When monoclinic Ti6WGa5 (C2/m, no. 12) is calculated with DFT (r2SCAN), the real part of the dielectric function at 633 nm is 3.1 and the dielectric loss factor ε″ at 633 nm wavelength is 25. When orthorhombic MgCuSi (Imm2, no. 44) is calculated with DFT (r2SCAN), the real part of the dielectric function at 633 nm is 9.3 and the dielectric loss factor ε″ at 633 nm wavelength is 22. We ran DFT (r2SCAN) on tetragonal TaPd6Sn (P4/mmm, no. 123) and found that its real part of the dielectric function at 633 nm is 2.0 and its dielectric loss factor ε″ at 633 nm wavelength is 32. When trigonal LaScPd2Sn2 (P-3m1, no. 164) is calculated with DFT (r2SCAN), the real part of the dielectric function at 633 nm is 5.4 and the dielectric loss factor ε″ at 633 nm wavelength is 12. When WC-type TaAs is calculated with DFT (r2SCAN), the real part of the dielectric function at 633 nm is 12 and the dielectric loss factor ε″ at 633 nm wavelength is 23. We ran DFT (r2SCAN) on tetragonal Ba2MgGa4Ge3 (P-4m2, no. 115) and found that its real part of the dielectric function at 633 nm is -0.41 and its dielectric loss factor ε″ at 633 nm wavelength is 23. When monoclinic Pd4CuAl (C2/m, no. 12) is calculated with DFT (r2SCAN), the real part of the dielectric function at 633 nm is -9.0 and the dielectric loss factor ε″ at 633 nm wavelength is 17. When TaNbNiPd (P4mm) is calculated with DFT (r2SCAN), the real part of the dielectric function at 633 nm is 9.8 and the dielectric loss factor ε″ at 633 nm wavelength is 29. We ran DFT (r2SCAN) on Nb5As3 (Pnma) and found that its real part of the dielectric function at 633 nm is 0.33 and its dielectric loss factor ε″ at 633 nm wavelength is 22. We ran DFT (r2SCAN) on PdPt9Sb2 (P4/mmm) and found that its real part of the dielectric function at 633 nm is -4.8 and its dielectric loss factor ε″ at 633 nm wavelength is 27. When tetragonal Y2PtIn (P4/mmm, no. 123) is calculated with DFT (r2SCAN), the real part of the dielectric function at 633 nm is -1.1 and the dielectric loss factor ε″ at 633 nm wavelength is 17. We ran DFT (r2SCAN) on tetragonal La2MgAl (P4/mmm, no. 123) and found that its real part of the dielectric function at 633 nm is -2.7 and its dielectric loss factor ε″ at 633 nm wavelength is 25.